Calculated properties

1. ScNb2B6 (P6/mmm), (10-10) surface, 18.6 Å film: r2SCAN+D3(BJ) calculated bandgap 0.00 eV
2. TaNi14Zn (P4/mmm), neutral Zn-on-Ni antisite (site 5 of 5), 32-atom cell, from the pure elements: MACE-MPA-0 (machine-learned potential) E_f -0.19 eV
3. monoclinic SnGe₇ (No. 6), V_Sn⁰ (site 1 of 2), supercell size: 32 atoms, chemical potential limit: Ge-rich: PET-MAD-S 1.6 (machine-learned potential) E_f 2.70 eV
4. orthorhombic MnRh₆Cd₅ (No. 65): PET-OMat-S (machine-learned potential) formation enthalpy -0.05 eV atom⁻¹
5. Cu7GaAl4 (P-1), (001) surface, 12.6 Å film: DFT-HSE06 mean density of states in a window of roughly ±0.2 eV centred on E_F 0.254 states/eV per atom
6. tetragonal ZrGaSe (No. 129), Gaᵢ⁰, supercell size: 24 atoms, reference: pure elements: DFT-HSE06 (remark: doubtful: it includes the strain energy of another functional's geometry) E_f 0.68 eV
7. MgCuInTe3 (Cm), (010) surface, 4.4 Å film: DFT-HSE06 CBM depth below vacuum 3.32 eV
8. Cs2UO4 (I4/mmm), (100) surface, 6.5 Å film: DFT-r2SCAN valence band maximum below the vacuum level 3.18 eV